We ran r²SCAN on Rb2TcH9 (P-62m) and found that its E(VB) − E(VB−1) is 0.00 eV. When K2CeTe3O12 (R-3m) is calculated with r²SCAN, the E(VB) − E(VB−1) is 0.00 eV.